First-principles data

| Formula | Space group | Case | Method | Remark | Result |
|---|---|---|---|---|---|
| Mn3IrRhSe8 | Cm | - | r²SCAN+rVV10 | not the ground state; doubtful: it includes the strain energy of another functional's geometry | E_mix (ref. Mn3Rh2Se8 and Mn3Ir2Se8, both C2/m) 0.153 meV/atom |
| AgBiW2O8 | C2/m | neutral O vacancy (site 1 of 5), 24-atom cell, from the pure elements | PBEsol | - | formation energy E_f 3.8 eV |
| Ni4Pd3Al | Fmmm | - | HSE06 | doubtful | mean density of states in a window of roughly ±0.4 eV centred on EF 0.360 states/eV per atom |
| Sc4Ag2ZnGa | R-3m | (11-20) surface, 7.1 Å film | HISS | - | calculated E_gap 0.0 eV |
| (001)-oriented NaReF6 surface | Fm-3m | film 8.4 angstroms in thickness | r²SCAN+D3(BJ)-ATM | doubtful: the run may have ended in a false, metastable or unconverged electronic or spin state | calculated E_gap 0.0 eV |
| (110)-oriented AuCu2Zn surface | Pmmm | film 4.4 angstroms in thickness | r²SCAN+SOC | doubtful | mean density of states in a window of roughly ±0.2 eV centred on EF 0.354 states/eV per atom |
| Sr3NbFe2O9 | P-3m1 | Nb_Sr^{0} (site 2 of 2), 45-atom cell, μi = μi(pure element) | HSE06 | doubtful: it includes the strain energy of another functional's geometry | formation energy E_f -2.0 eV |
| (110)-oriented TiNbCN surface | I41md | film 6.1 angstroms in thickness | r2SCAN | - | mean NN distance 2.035 Å; height difference between the highest and lowest nuclei in the film 4.660 Å; separation of the closest pair of atoms 1.988 Å |
| ZrTa2AlC2 | P63/mmc | Nb_Zr, 1/8 substitution | LDA | doubtful: it includes the strain energy of another functional's geometry | substitutional energy 0.6 eV |
| Li4NCl | C2/m | Pb_Li (6-fold site), 1 in every 16, with -1.5% equibiaxial strain parallel to (10-10) in the ordered crystal's frame | HSE06@PBE | - | calculated HOMO-LUMO energy gap ΔEHL 0.843 eV; total magnetic moment per cell 1 μ_B; maximum site-projected spin moment 0.116 μ_B |
| Zr2Sn3S5Se5 | Cm | ultrathin sheet, 1-layer | r²SCAN+D3(BJ) | - | E_vac − E_VBM 6.3 eV |
| ScNiCuSn | F-43m | - | PBEsol | - | calculated E_gap 0.0 eV |